DFT results

Q: What does DFT-r2SCAN give for Sc2NiH9 (Immm, no. 71)?
A: The heat of formation is -0.09 eV per atom.

Q: What does r2SCAN+U give for CrVF4 (C2/m, no. 12)?
A: The heat of formation is -2.83 eV per atom.

Q: What does HSEsol give for K2PdAs2 (Cmcm, no. 63)?
A: The heat of formation is -0.62 eV per atom.

Q: What does DFT-r2SCAN give for Ba2PdSi2O7 (P-42_1m, no. 113)?
A: The heat of formation is -2.63 eV per atom.

Q: What does DFT-PBE give for NaMnCrCl6 (R3, no. 146)?
A: The heat of formation is -1.29 eV per atom.

Q: What does r2SCAN+rVV10 give for Ca2PbO3 (P2_1/m, no. 11)?
A: The heat of formation is -2.55 eV per atom.

Q: What does DFT-r2SCAN give for K2HfSb2 (Ibam)?
A: The heat of formation is -0.61 eV per atom.

Q: What does DFT-PBE give for Ho3FeAl3Si2 (P-62m, no. 189)?
A: The heat of formation is -0.65 eV per atom.

Q: What does DFT-PBE give for Ba3Ir4Sn4 (I-43m, no. 217)?
A: The heat of formation is -0.47 eV per atom.

Task: estimate the DFT-PBEsol result for Pa3RuPt2P3 (P-6m2, no. 187).
Answer: heat of formation -1.15 eV per atom

Task: estimate the DFT-PBE result for Y2H3 (R-3m, no. 166).
Answer: heat of formation -0.62 eV per atom

Q: What does r2SCAN+rVV10 give for ThIF3 (P21/m)?
A: The heat of formation is -3.65 eV per atom.

Q: What does optB86b-vdW give for tin selenohypodiphosphate (C2/m, no. 12)?
A: The heat of formation is -0.20 eV per atom.

Q: What does DFT-r2SCAN give for CuWO3F2 (P21/m)?
A: The heat of formation is -2.13 eV per atom.

Task: estimate the DFT-PBE result for Rb2LiLaH5 (P4/nmm, no. 129).
Answer: heat of formation -0.36 eV per atom

Q: What does DFT-r2SCAN give for EuOs2B2 (Fddd, no. 70)?
A: The heat of formation is -0.37 eV per atom.

Q: What does DFT-r2SCAN give for silver tricyanomethanide (Ima2, no. 46)?
A: The heat of formation is 0.50 eV per atom.

Task: estimate the DFT-r2SCAN result for ScTiTaNbCN3 (P3m1).
Answer: heat of formation -1.57 eV per atom

Q: What does DFT-r2SCAN give for ZrVB4 (P6/mmm, no. 191)?
A: The heat of formation is -0.87 eV per atom.

Q: What does DFT-r2SCAN give for Ti2NbN2 (I4/mmm, no. 139)?
A: The heat of formation is -1.52 eV per atom.

Task: estimate the DFT-r2SCAN result for ScNb3S6 (P6_322, no. 182).
Answer: heat of formation -1.61 eV per atom

Task: estimate the DFT-r2SCAN result for Ti3VC2N2 (R-3m, no. 166).
Answer: heat of formation -1.37 eV per atom

Q: What does DFT-r2SCAN give for BaBiAs2 (C2/m, no. 12)?
A: The heat of formation is -0.70 eV per atom.

Q: What does DFT-r2SCAN give for LaCoH5 (Immm)?
A: The heat of formation is -0.47 eV per atom.

Q: What does r2SCAN+rVV10 give for K2HgTe2 (I4/mmm, no. 139)?
A: The heat of formation is -0.82 eV per atom.

Task: estimate the DFT-PBE result for HfCo2Ge2 (I4/mmm, no. 139).
Answer: heat of formation -0.40 eV per atom

Q: What does DFT-HSE06 give for Li5Mg2Bi3 (Imm2, no. 44)?
A: The heat of formation is -0.57 eV per atom.

Q: What does DFT-r2SCAN give for MgCo4P2 (P42/mnm)?
A: The heat of formation is -0.38 eV per atom.

Q: What does HSEsol give for vacancy-ordered double perovskite Cs2PtBr6 (Fm-3m)?
A: The heat of formation is -1.20 eV per atom.

Task: estimate the DFT-r2SCAN result for KLuS2 (P63/mmc).
Answer: heat of formation -2.09 eV per atom

Q: What does DFT-r2SCAN give for NaCo2S2 (P-3m1, no. 164)?
A: The heat of formation is -0.63 eV per atom.

Q: What does DFT-r2SCAN give for K2OsBr6 (I4/mmm)?
A: The heat of formation is -1.06 eV per atom.